Computed values

MnNbAs2, (10-10)-oriented film, thickness ≈ 9 Å, P substituted for the outermost As; GGA-PBE; magnetic moment per atom: 0.88 μ_B/atom
RhCo4 (010) surface in Immm, orthorhombic, film 5.2 angstroms in thickness; GGA-PBEsol; magnetic moment per atom: 1.57 μ_B/atom